[PBEsol+DMFT] Rh3Cu4 (space group I4/mmm, no. 139): largest lasting moment of a d shell in the paramagnet = 0.215 μB, largest instantaneous moment of a d shell = 1.278 μB, mass enhancement of the quasiparticles = 1.231
[PBEsol+DMFT] TaVSn2Se8 (space group P-1, no. 2): largest lasting moment of a d shell in the paramagnet = 1.812 μB, largest instantaneous moment of a d shell = 2.326 μB
[PBEsol+DMFT] WRu2Al (space group P4/mmm, no. 123): largest lasting moment of a d shell in the paramagnet = 0.050 μB, largest instantaneous moment of a d shell = 1.462 μB, mass enhancement of the quasiparticles = 1.073
[PBEsol+DMFT] nevskite (bismuth monoselenide) (space group P-3m1, no. 164), vanadium-on-Bi substitution (site 1 of 3), 1 out of 18: largest lasting moment of a d shell in the paramagnet = 3.075 μB, largest instantaneous moment of a d shell = 3.229 μB
[PBEsol+DMFT] (11-20)-oriented InZnVF6 surface (space group P312, no. 149), 5.3-Å-thick slab: largest lasting moment of a d shell in the paramagnet = 1.969 μB, largest instantaneous moment of a d shell = 2.096 μB
[PBEsol+DMFT] Mn3Fe5Co (space group Imm2, no. 44): largest lasting moment of a d shell in the paramagnet = 1.943 μB, largest instantaneous moment of a d shell = 2.686 μB
[PBEsol+DMFT] FeCo2Ni2 (space group R-3m), (0001) surface, 10.1 Å film: largest lasting moment of a d shell in the paramagnet = 1.898 μB, largest instantaneous moment of a d shell = 2.435 μB
[PBEsol+DMFT] wolframite-type magnesium wolframate (space group P2/c, no. 13), Co-on-W substitution, with 12.5% cobalt: largest lasting moment of a d shell in the paramagnet = 0.423 μB, largest instantaneous moment of a d shell = 1.467 μB